First-principles data

Calculations on Ag substitution for Si at the Σ11 (113)[1-10] symmetric tilt GB in fluorite CoSi2 (area per solute atom of 0.94 nm²) with RPBE (remark: not checked against measurements) yield a solute segregation energy to the energetically preferred site from a substitutional site in bulk CoSi2 (negative if bound) of -1.34 eV.